DFT results

According to G₀W₀@r2SCAN, rhombohedral Bi6TeO12 (R-3, no. 148) has a quasi-particle gap from single-shot GW of 3.82 eV.
According to G₀W₀@r2SCAN, monoclinic Zn3TeO4F4 (P2/m, no. 10) has a quasi-particle gap from single-shot GW of 3.98 eV.
According to G₀W₀@r2SCAN, monoclinic potassium gallium telluride (KGaTe2) (C2/c, no. 15) (against: water) has a quasi-particle gap from single-shot GW of 2.68 eV.
According to G₀W₀@r2SCAN, orthorhombic lithium magnesium gallium oxide (LiMgGaO3) (Cmc2_1, no. 36) has a quasi-particle gap from single-shot GW of 5.75 eV.
At the G₀W₀@r2SCAN level, AlP (P4/nmm) shows a quasi-particle gap from single-shot GW of 1.64 eV. Measurements on AlP (F-43m) find a band gap of 2.45 eV (300 K, indirect).
At the G₀W₀@r2SCAN level, rhombohedral LaBO3 (R-3c, no. 167) shows a quasi-particle gap from single-shot GW of 7.16 eV.
According to G₀W₀@r2SCAN, triclinic Na6Nb5MoOF35 (P1, no. 1) has a quasi-particle gap from single-shot GW of 7.85 eV.
At the G₀W₀@r2SCAN level, tetragonal rubidium calcium tin oxide (Rb2CaSnO4) (I-4, no. 82) shows a quasi-particle gap from single-shot GW of 5.36 eV.
At the G₀W₀@r2SCAN level, monoclinic Li2MgB4C4 (C2/m, no. 12) shows a quasi-particle gap from single-shot GW of 1.94 eV.
According to G₀W₀@r2SCAN, InNbMoO7 (P21/m) has a quasi-particle gap from single-shot GW of 3.08 eV.
According to G₀W₀@r2SCAN, Hg5(SO4)S4 (P1) has a quasi-particle gap from single-shot GW of 2.77 eV.
At the G₀W₀@r2SCAN level, hexagonal KBa2PCl2 (P6_3mc, no. 186) shows a quasi-particle gap from single-shot GW of 2.75 eV.
According to G₀W₀@r2SCAN, monoclinic Bi6NbO8Cl7 (P2_1/m, no. 11) has a quasi-particle gap from single-shot GW of 3.31 eV.
According to G₀W₀@r2SCAN, cubic CsAg intermetallic (Fm-3m, no. 225) has a quasi-particle gap from single-shot GW of 2.17 eV.
At the G₀W₀@r2SCAN level, monoclinic rubidium calcium hafnium oxide (Rb2CaHfO4) (P2/c, no. 13) shows a quasi-particle gap from single-shot GW of 6.17 eV.
At the G₀W₀@r2SCAN level, orthorhombic barium titanium nitride (BaTiN2) (Pbca, no. 61) shows a quasi-particle gap from single-shot GW of 2.78 eV.
According to G₀W₀@r2SCAN, monoclinic La4O4NF (P2/m, no. 10) has a quasi-particle gap from single-shot GW of 3.43 eV.
According to G₀W₀@r2SCAN, cubic LiCoC4O4 (P-43m, no. 215) has a quasi-particle gap from single-shot GW of 6.70 eV.
At the G₀W₀@r2SCAN level, rhombohedral sodium barium oxide (Na2Ba3O4) (R-3m, no. 166) shows a quasi-particle gap from single-shot GW of 4.43 eV.
According to G₀W₀@r2SCAN, cubic thallium magnesium fluoride (TlMgF3) (Fd-3m, no. 227) has a quasi-particle gap from single-shot GW of 2.99 eV.
According to G₀W₀@r2SCAN, BaSrBe4N4 (P4/nbm) has a quasi-particle gap from single-shot GW of 3.11 eV.
According to G₀W₀@r2SCAN, trigonal magnesium cadmium oxide (Mg2CdO3) (P-3m1, no. 164) has a quasi-particle gap from single-shot GW of 4.43 eV.
At the G₀W₀@r2SCAN level, Si2Se3S (P21) shows a quasi-particle gap from single-shot GW of 4.16 eV.
At the G₀W₀@r2SCAN level, triclinic indium chromium niobium oxide (InCrNbO7) (P-1, no. 2) shows a quasi-particle gap from single-shot GW of 4.85 eV.